First-principles data

r2SCAN shifted to the HSE06 gap + spin-orbit coupling predicts that K3TlF4 (I4/mmm) has a refractive index at 589 nm (across c) of 1.64 and a refractive index at 589 nm (along c) of 1.61.

r2SCAN+rVV10 shifted to the HSE06 gap gives C₁₂H₁₁NO₃ (Pc) a refractive index at 589 nm (at 32° from a) of 1.70, a refractive index at 589 nm (along b) of 1.76 and a refractive index at 589 nm (at 41° from c) of 1.97.

r2SCAN+U shifted to the HSE06 gap gives the chromium vanadium oxide CrVO₃ (P1) a refractive index at 589 nm (at 13° from c) of 2.48, a refractive index at 589 nm (at 44° from b) of 2.51 and a refractive index at 589 nm (at 7° from a) of 2.69.

r2SCAN+rVV10 shifted to the HSE06 gap predicts that the potassium sodium silver antimonide K₃NaAg₂Sb₂ (Pm) has a refractive index at 589 nm (at 35° from c) of 2.98, a refractive index at 589 nm (at 47° from a) of 4.28 and a refractive index at 589 nm (along b) of 4.57.

r2SCAN+U+rVV10 shifted to the HSE06 gap predicts that NiCl₂F₂ (P4/mbm) has a refractive index at 589 nm (across c) of 1.91 and a refractive index at 589 nm (along c) of 1.58.

r2SCAN+rVV10 shifted to the HSE06 gap gives UHIBr (R3m) a refractive index at 589 nm (across c) of 2.60 and a refractive index at 589 nm (along c) of 2.26.

r2SCAN+rVV10 shifted to the HSE06 gap predicts that K3ErSc2Te6 (C2/m) has a refractive index at 589 nm (perpendicular to the ab plane) of 2.63, a refractive index at 589 nm (along b) of 3.09 and a refractive index at 589 nm (along a) of 3.10.

r2SCAN+rVV10 shifted to the HSE06 gap predicts that the magnesium mercury selenide Mg₃Hg₂Se₅ (I-4m2) has a refractive index at 589 nm (across c) of 2.63 and a refractive index at 589 nm (along c) of 2.76.

r2SCAN+rVV10 shifted to the HSE06 gap gives the potassium lithium uranium telluride K₂Li₂UTe₄ (C2/m) a refractive index at 589 nm (nearly perpendicular to the ab plane) of 2.54, a refractive index at 589 nm (at 28° from a) of 2.69 and a refractive index at 589 nm (at 28° from b) of 2.76.

r2SCAN+rVV10 shifted to the HSE06 gap gives BaAcO₂Br (I4mm) a refractive index at 589 nm (across c) of 1.99 and a refractive index at 589 nm (along c) of 1.94.

r2SCAN shifted to the HSE06 gap predicts that CaZrGeO5 (P-1) has a refractive index at 589 nm (at 48° from a) of 1.84, a refractive index at 589 nm (at 40° from b) of 1.87 and a refractive index at 589 nm (at 19° from c) of 1.92.

r2SCAN+rVV10 shifted to the HSE06 gap gives Cs2AuBr4 (P4/mmm) a refractive index at 589 nm (across c) of 1.58 and a refractive index at 589 nm (along c) of 1.67.

r2SCAN+U shifted to the HSE06 gap predicts that Li₃Mn(PO₄)₂ (C2/c) has a refractive index at 589 nm (at 8° from c) of 1.69, a refractive index at 589 nm (along b) of 1.74 and a refractive index at 589 nm (nearly perpendicular to the bc plane) of 1.81.

r2SCAN+U shifted to the HSE06 gap predicts that Mg₃Co₃(AsO₄)₄ (P2₁/c) has a refractive index at 589 nm (nearly perpendicular to the bc plane) of 1.78, a refractive index at 589 nm (along b) of 1.81 and a refractive index at 589 nm (at 9° from c) of 1.81.

r2SCAN+rVV10 shifted to the HSE06 gap gives Mg2I3Br (C2/m) a refractive index at 589 nm (perpendicular to the bc plane) of 2.02, a refractive index at 589 nm (along c) of 2.06 and a refractive index at 589 nm (along b) of 2.06.

r2SCAN+U shifted to the HSE06 gap predicts that the lithium manganese gallium oxide Li₂Mn₃GaO₈ (C2/m) has a refractive index at 589 nm (at 14° from a) of 2.17, a refractive index at 589 nm (at 47° from c) of 2.27 and a refractive index at 589 nm (along b) of 2.35.

r2SCAN+U shifted to the HSE06 gap predicts that the strontium iron molybdenum oxide Sr₄FeMoO₈ (C2/m) has a refractive index at 589 nm (at 3° from b) of 2.24, a refractive index at 589 nm (at 45° from a) of 2.28 and a refractive index at 589 nm (at 44° from c) of 2.59.

r2SCAN shifted to the HSE06 gap + spin-orbit coupling gives the thallium bismuth sulfide Tl₄Bi₂S₅ (Pnma) a refractive index at 589 nm (along a) of 4.47, a refractive index at 589 nm (along b) of 4.50 and a refractive index at 589 nm (along c) of 4.24.

r2SCAN+rVV10 shifted to the HSE06 gap predicts that BaCdSbI (R-3m) has a refractive index at 589 nm (across c) of 3.32 and a refractive index at 589 nm (along c) of 3.04.

r2SCAN+rVV10 shifted to the HSE06 gap gives C₁₃H₂₃ClO (P2₁) a refractive index at 589 nm (at 19° from c) of 1.62, a refractive index at 589 nm (along b) of 1.62 and a refractive index at 589 nm (at 14° from a) of 1.66.

r2SCAN shifted to the HSE06 gap predicts that Sr₃SF₃ (R-3) has a refractive index at 589 nm (across c) of 2.28 and a refractive index at 589 nm (along c) of 1.23.

r2SCAN+rVV10 shifted to the HSE06 gap gives C21H16N2 (P-1) a refractive index at 589 nm (at 12° from a) of 1.74, a refractive index at 589 nm (at 39° from b) of 1.86 and a refractive index at 589 nm (at 31° from c) of 1.95.

r2SCAN shifted to the HSE06 gap + spin-orbit coupling gives Rb₈I₃BrCl₄ (R-3m) a refractive index at 589 nm (across c) of 1.65 and a refractive index at 589 nm (along c) of 1.66.

r2SCAN shifted to the HSE06 gap + spin-orbit coupling predicts that the lead actinium bromide PbAc₂Br₈ (C2/m) has a refractive index at 589 nm (at 42° from c) of 2.01, a refractive index at 589 nm (at 40° from a) of 2.15 and a refractive index at 589 nm (along b) of 2.17.

r2SCAN shifted to the HSE06 gap gives the sodium gold hydride NaAuH₂ (R-3m) a refractive index at 589 nm (across c) of 2.82 and a refractive index at 589 nm (along c) of 2.12.

r2SCAN shifted to the HSE06 gap predicts that the calcium gallium phosphide Ca₃Ga₂P₄ (C2/c) has a refractive index at 589 nm (at 41° from c) of 3.15, a refractive index at 589 nm (at 40° from a) of 3.35 and a refractive index at 589 nm (along b) of 3.45.

r2SCAN+U+rVV10 shifted to the HSE06 gap predicts that the bismuth nickel fluoride Bi₂NiF₈ (C2/m) has a refractive index at 589 nm (at 43° from c) of 1.75, a refractive index at 589 nm (at 33° from a) of 1.82 and a refractive index at 589 nm (along b) of 1.85.

r2SCAN+rVV10 shifted to the HSE06 gap gives Mg₂Ga₂Te₂S₃ (P-3m1) a refractive index at 589 nm (across c) of 2.75 and a refractive index at 589 nm (along c) of 2.67.

r2SCAN+U shifted to the HSE06 gap gives FeTi(PO4)2 (P21/m) a refractive index at 589 nm (along c) of 1.97, a refractive index at 589 nm (along b) of 2.09 and a refractive index at 589 nm (along a) of 2.31.

r2SCAN+U shifted to the HSE06 gap predicts that the sodium manganese chloride Na₂MnCl₄ (Pbam) has a refractive index at 589 nm (along a) of 1.70, a refractive index at 589 nm (along b) of 1.71 and a refractive index at 589 nm (along c) of 1.71.

r2SCAN shifted to the HSE06 gap gives Sr3GaN3 (R3m) a refractive index at 589 nm (across c) of 2.64 and a refractive index at 589 nm (along c) of 2.23.

r2SCAN+rVV10 shifted to the HSE06 gap predicts that C12H21NO2 (P-1) has a refractive index at 589 nm (at 54° from c) of 1.57, a refractive index at 589 nm (at 25° from b) of 1.61 and a refractive index at 589 nm (at 33° from a) of 1.77.